First-principles data

crystal  case  theory  remark  result
hydroxylated (0001) surface of α-Al2O3 with a bridging OH density of 15.3 nm⁻²  Si atom (in SiH2; bonded to 2 H, and to 2 O of the surface) of the adsorbed product of the step O-H* + O-SiH3* → (O)2SiH2* + H2 (earlier: SiH3(NiPr2) binds at O-H and loses NiPr2 as HNiPr2), adsorbed at a surface density of 0.73 × 10¹⁴ per cm²  r2SCAN ΔSCF on r2SCAN+rVV10 geometries  its lab check passed, but had no case like this; the product may have lower forms  Si 2p3/2 binding energy (referenced to the vacuum level of the adsorbate-free surface, calibrated to one measured line) 105.51 eV
bare (0001) β-Si3N4  surface Si atom (bonded to 3 N, and to O of the adsorbate; 0.2 Å below the adsorbate-free surface's top heavy atom; one of 2 alike) beside intact adsorbed dicobalt hexacarbonyl tert-butylacetylene, adsorbed at a surface density of 0.67 × 10¹⁴ per cm²  r2SCAN ΔSCF on r2SCAN+rVV10 geometries  its lab check passed, but had no case like this; the surface is metastable, as it has a lower form; partly dissociated, with a bond stretched by over 18%; at best metastable, as a reacted form is lower; a bond of the surface opens  Si 2p3/2 binding energy (referenced to the vacuum level of the adsorbate-free surface, calibrated to one measured line) 106.60 eV; XPS chemical shift of Si 2p3/2 from the substrate component -0.21 eV; initial-state contribution to the Si 2p3/2 core-level shift relative to the substrate peak -0.28 eV; final-state contribution to the Si 2p3/2 core-level shift relative to the substrate peak 0.07 eV
bare Si0.5Ge0.5(100), with buckled dimers (p(2×2))  Si atom (bonded to 3 C and N; one of 2 alike) of intact adsorbed SiMe3(NHSiMe3), coverage 0.82 per nm²  HSE06 ΔSCF on r2SCAN+rVV10 geometries  its lab check passed, but had no case like this; one random arrangement of the alloy  Si 2p3/2 binding energy (referenced to the vacuum level of the adsorbate-free surface, calibrated to one measured line) 106.52 eV; XPS chemical shift of Si 2p3/2 from the substrate component 2.30 eV
H–Si(100)(2×1) with one Si–H bond per dimer atom  surface Si atom (bonded to 3 Si, and to Cu of the adsorbate; 0.1 Å below the adsorbate-free surface's top heavy atom) beside the adsorbed product of the step Si-H* + Cu(acac)2 → Si-Cu(acac)* + Hacac, adsorbed at a surface density of 0.85 × 10¹⁴ per cm²  HSE06 ΔSCF on r2SCAN+rVV10 geometries  its lab check passed, but had no case like this; the product may have lower forms  Si 2p3/2 binding energy (referenced to the vacuum level of the adsorbate-free surface, calibrated to one measured line) 103.83 eV; XPS chemical shift of Si 2p3/2 from the substrate component -0.08 eV
α-cristobalite SiO2 (101) with a trimethylsiloxy grafting density of 2.4 nm⁻² and a surface OH density of 2.4 nm⁻²  Si atom (bonded to 2 F, and to O of the surface) of intact adsorbed SiF2, adsorbed at a surface density of 0.61 × 10¹⁴ per cm²  HSE06 ΔSCF on r2SCAN+rVV10 geometries  its lab check passed, but had no case like this; one of several forms of this termination; at best metastable, as a reacted form is lower  Si 2p3/2 binding energy (referenced to the vacuum level of the adsorbate-free surface, calibrated to one measured line) 107.64 eV; XPS chemical shift of Si 2p3/2 from the substrate component -0.22 eV
O-covered Ir(111) (0.25 ML, fcc sites, 2×2)  Si atom (bonded to 3 H, and to Ir of the surface) of intact adsorbed SiH3, adsorbed at a surface density of 0.98 × 10¹⁴ per cm²  PBEsol ΔSCF on r2SCAN+rVV10 geometries  its lab check passed, but had no case like this; at best metastable, as a reacted form is lower  Si 2p3/2 binding energy (referenced to the Fermi level, calibrated to one measured line) 98.74 eV